* m-hafnium oxide, tellurium-for-oxygen substitution (Te_O), on O bonded to 3 Hf at 2.08 Å on average, magnetization 0 μB per cell at charge 0 and 1 μB per cell at charge -1: r²SCAN (remark: the host also self-traps holes; such energies were too low in their lab check) vertical emission energy for recombination of a valence band hole with the defect in charge state -1 3.74 eV
* β-silicon nitride, hydrogen–phosphorus complex (H_i–P_Si), N↑ − N↓ equivalent to 0 μB at q = +2 and 1 μB at q = +1, higher-lying local minimum at q = +1: DD-r2SCAN (remark: one charge is never the lowest (negative U); the pair isn't bound at some charges; such values missed their lab check) Eem for electron capture at q = +2 (vertical, if radiative) 1.07 eV, vertical optical transition energy for electron ionization at q = +1 4.28 eV, vertical emission energy for recombination of a valence band hole with the defect in charge state +1 2.67 eV, vertical photoionization energy for hole emission from charge state +2 5.88 eV
* 4H-SiC [P63mc], Cl on C's site, on the hexagonal site of C, net spin 0 μB at charge +3 and 1 μB at charge +2, in a metastable form at charge +3: HISS (remark: such values missed their lab check) Eem for electron capture at q = +3 (vertical, if radiative) 1.08 eV, vertical optical transition energy for electron ionization at q = +2 2.25 eV, vertical emission energy for recombination of a valence band hole with the defect in charge state +2 1.43 eV, vertical photoionization energy for hole emission from charge state +3 2.60 eV